Calculated properties

Q: What does r²SCAN+rVV10 give for one CO molecule in amorphous-phase GeSe2 (diffusion bottleneck in a single cell, its center 1.98 Å from the closest atom of the guest-free glass, closest contact d(O–Se) = 2.93 Å) (remark: a learned potential made the glass)?
A: The length of the hop over the barrier is 6.3 Å, the largest net move of an atom of the glass in the hop over the barrier is 0.8 Å, the barrier of that single hop from its shallower side (at coarser settings) is 0.18 eV and the barrier of that single hop from its deeper side (at coarser settings) is 0.75 eV.